Computed values

When the elementary step Ir(acac)(CO)₂* → Ir(CO)₂* + acac* over Ir(100) (acac: acetylacetonate) is calculated with RPBE//rev-vdW-DF2 (remark: it probably has a faster way to split; only an estimate, as no saddle converged), the intrinsic activation energy of the surface step, from the adsorbed reactant is 0.53 eV and the Ea,app (from the gas-phase reactant) is -0.51 eV.